Computed values

## Pnma PtSi(011)/I41/amd TiO2(101) junction
r2SCAN+rVV10 results
remark: this method failed a lab check: work of separation
work of separation: 1.27 J/m2

## Ta(110) on MoO2(100) (tugarinovite structure)
r2SCAN+rVV10 results
remark: this method failed its lab check
work of separation: 3.10 J/m2
Wad (capped at 2γ_metal): 3.10 J/m2
wetting angle θ: 85 degrees

## I4/mmm Sr3Ti2O7(001)/I4/mmm BaO2(001) junction
r2SCAN+rVV10 results
work of separation: 1.24 J/m2
shortest nearest-neighbour distance across the interface: 2.39 Å
potential step due to the interface dipole: -0.84 eV

## R-3m Bi2Te2Se(0001)/P-3m1 TiS2(0001) junction
r2SCAN+rVV10 results
work of separation: 0.26 J/m2
shortest nearest-neighbour distance across the interface: 3.42 Å
potential step due to the interface dipole: -0.49 eV

## Pm-3m TiTc(110) on Pnnm FeP2(010)
r2SCAN+rVV10 results
remark: this method failed a lab check: work of separation
work of separation: 3.76 J/m2

## Pnma PtSi(101) on Im-3m Cr(111)
r2SCAN+rVV10 results
work of separation: 3.99 J/m2
shortest nearest-neighbour distance across the interface: 2.42 Å
work function difference (PtSi minus Cr): 1.33 eV

## I4/mmm Ca2ZnN2(110)/Pmc21 AlGaN2(010) [wurtzite (10-10)] junction
r2SCAN+rVV10 results
work of separation: 1.25 J/m2
shortest nearest-neighbour distance across the interface: 2.19 Å
potential step due to the interface dipole: -2.27 eV

## P3121 GaAsO4(01-12)/Pca21 HfO2(110) junction
r2SCAN+rVV10 results
work of separation: 1.45 J/m2
shortest nearest-neighbour distance across the interface: 1.76 Å
potential step due to the interface dipole: 1.24 eV

## P-1 In4Sn3O12(001)/P42/nmc HfO2(100) junction
r2SCAN+rVV10 results
work of separation: 1.95 J/m2
shortest nearest-neighbour distance across the interface: 2.00 Å
potential step due to the interface dipole: 0.48 eV

## P63/mmc RhTe(10-10)/Fm-3m Ir2P(110) junction
r2SCAN+rVV10 results
work of separation: 2.22 J/m2
shortest nearest-neighbour distance across the interface: 2.61 Å
work function difference (RhTe minus Ir2P): -0.35 eV

## Pm-3m SrTiO3(100)/I4/mmm Ba2ZrO4(001) junction
r2SCAN+rVV10 results
work of separation: 1.21 J/m2
shortest nearest-neighbour distance across the interface: 1.86 Å

## P212121 ZnO2H2(101)/Pca21 HfO2(100) junction
r2SCAN+rVV10 results
work of separation: 1.30 J/m2
shortest nearest-neighbour distance across the interface: 1.50 Å
potential step due to the interface dipole: -1.00 eV

## R-3 CaSnO3(10-14)/F-43m SiGe(110) junction
r2SCAN+rVV10 results
work of separation: 2.09 J/m2
shortest nearest-neighbour distance across the interface: 1.67 Å
potential step due to the interface dipole: -0.83 eV

## P4/mmm TiAlN2(001) [rock salt (100)] on Pnnm InS(100)
r2SCAN+rVV10 results
remark: this method failed a lab check: work of separation
work of separation: 1.28 J/m2

## Fm-3m ScSe(100)/P41212 TeO2(100) junction
r2SCAN+rVV10 results
remark: this method failed a lab check: work of separation
work of separation: 1.83 J/m2

## Rh(001) deposited on N-terminated ε-TaN-type TaN(11−21)
r2SCAN+rVV10 results
remark: this method failed its lab check
work of separation: 3.96 J/m2
Wad (capped at 2γ_metal): 3.96 J/m2
wetting angle θ: 73 degrees

## Pnma Ni3B(010) on Fd-3m LaNi2(111)
r2SCAN+rVV10 results
work of separation: 4.01 J/m2
shortest nearest-neighbour distance across the interface: 2.32 Å
work function difference (Ni3B minus LaNi2): 2.43 eV

## R-3m SrZrN2(10-14)/P2/c ScTaO4(010) junction
r2SCAN+rVV10 results
work of separation: 1.40 J/m2
shortest nearest-neighbour distance across the interface: 2.16 Å
potential step due to the interface dipole: -1.87 eV

## Fm-3m Fe3Si(111)/P6/mmm ScB2(0001) junction
r2SCAN+rVV10 results
work of separation: 5.46 J/m2
shortest nearest-neighbour distance across the interface: 1.87 Å
work function difference (Fe3Si minus ScB2): -1.89 eV

## P21/c LaTaO4(001)/Ia-3 Dy2O3(110) junction
r2SCAN+rVV10 results
work of separation: 2.31 J/m2
shortest nearest-neighbour distance across the interface: 2.06 Å
potential step due to the interface dipole: 1.46 eV

## Pm-3m ThTe(100) on Fd-3m MgRh2O4(100)
r2SCAN+rVV10 results
remark: this method failed a lab check: work of separation
work of separation: 8.06 J/m2

## I4/mmm TiGa3(001)/Fm-3m NdSe(100) junction
r2SCAN+rVV10 results
work of separation: 1.66 J/m2
shortest nearest-neighbour distance across the interface: 2.97 Å
work function difference (TiGa3 minus NdSe): 1.99 eV

## P-4m2 AlInAs2(100) [zincblende (110)] on Fm-3m SnTe(100)
r2SCAN+rVV10 results
work of separation: 0.67 J/m2
shortest nearest-neighbour distance across the interface: 2.64 Å
potential step due to the interface dipole: 0.42 eV

## I4/mmm Bi2O2Se(103)/P-4m2 Ga2AsP(100) [zincblende (110)] junction
r2SCAN+rVV10 results
work of separation: 0.82 J/m2
shortest nearest-neighbour distance across the interface: 1.65 Å
potential step due to the interface dipole: -0.71 eV